First-principles data

At the r2SCAN+U level, Ca₃Co₂Si₄O₁₄ (C2/c) shows an electron mass (along c) of 1.6 m_e. At the DFT-r2SCAN level, Mn2FePd5 (I4/mmm) shows a reflectance (450 nm) of 60 %, a reflectance (550 nm) of 61 %, a reflectance (633 nm) of 61 % and a reflectance (650 nm) of 60 %. According to DFT-r2SCAN, HgPdIr₂O₆ (Cmmm) has an electrons per atom (filled shells, Hg 5d) of 9.9, a band centre from the Fermi level (filled shells, Hg 5d) of -5.92 eV, an electrons per atom (filled shells, Pd 4d) of 8.5, a band centre from the Fermi level (filled shells, Pd 4d) of -2.49 eV, an electrons per atom (filled shells, Ir 5d) of 6.7 and a band centre from the Fermi level (filled shells, Ir 5d) of -3.38 eV. According to r2SCAN+rVV10, RbLiNpS₃ (Cmcm) has a mean Bader basin volume (Rb) of 27.6 Å³, a mean Bader basin volume (Li) of 3.3 Å³, a mean Bader basin volume (Np) of 19.3 Å³ and a mean Bader basin volume (S) of 33.3 Å³. According to DFT-r2SCAN, LaPdAl₃ (I4̄m2) has a colour CIELAB (L*) of 76, a colour CIELAB (a*) of 0.00, a colour CIELAB (b*) of -5 and a colour CIELAB (C*) of 5. According to DFT-r2SCAN, V₄Ru₅Ir (C2/m) has a permittivity at 633 nm (ε1) of 8.4 and a permittivity at 633 nm (ε2) of 53. According to DFT-r2SCAN, YAc₃O₆ (R3̄) has an electrons per atom (filled shells, O 2p) of 4.8 and a band centre from the valence band top (filled shells, O 2p) of -1.20 eV. At the DFT-r2SCAN level, Sc4ZrZn5 (P4/mmm) shows a magnetic moment of 0.00 μB/atom. At the DFT-r2SCAN level, LaCoNiP₂ (I4̄m2) shows an absorption of a small sphere in water (400 to 700 nm) of 20 μm²/μm³ and an absorption of a small sphere in water (700 to 1350 nm) of 6.9 μm²/μm³. According to DFT-r2SCAN, ordered LaGa₁.₅Al₀.₅ (Fmmm) has an interband ε2 (3 eV) of 14 and an interband ε2 (5 eV) of 9.0. According to r2SCAN+rVV10, KNa₂In₃I₆ (C2/m) has a field gradient Vzz (K) of 0.80 ×10²¹ V/m², a field gradient's asymmetry (K) of 0.50, a quadrupole coupling size (K) of 1.16 MHz, a highest NQR line (K) of 0.603 MHz, a field gradient Vzz (Na) of -0.26 ×10²¹ V/m² and a field gradient's asymmetry (Na) of 0.28. At the r2SCAN+rVV10 level, Ca₂SCl₂ (R3̄m) shows a distance to the next valence band of 0.00 eV. According to r2SCAN+rVV10, Y6IrCl10 (P-1) has a net spin moment (with spin-orbit coupling) of 0.90 μB per formula unit. According to r2SCAN+rVV10, TiSnO₃ (I4/m) has an electron effective mass of 1.20 m_e. According to r2SCAN+rVV10, C₁₁H₉BrN₄S (Pc) has a field gradient Vzz (S) of -25.8 ×10²¹ V/m², a field gradient's asymmetry (S) of 0.65, a quadrupole coupling size (S) of 43.2 MHz, a highest NQR line (S) of 23.1 MHz, a field gradient Vzz (Br) of 72.5 ×10²¹ V/m² and a field gradient's asymmetry (Br) of 0.09. According to r2SCAN+rVV10, PtH2Br4 (P-1) has a distance to the next valence band of 0.20 eV.